Computed values

Calculations on the (0001) surface of 4H-germanium (13.2 Å layer with hydrogen surface passivation) with PET-OMAD-S (machine-learned potential) yield a surface energy referenced to the bulk and molecular H2 of 0.272 J m⁻².
With GGA-PBEsol, we obtain for the (1 1 0) surface of zinc-blende SiGe (5.9 Å layer with hydrogen surface passivation) a surface energy referenced to the bulk and molecular H2 of 0.257 J m⁻².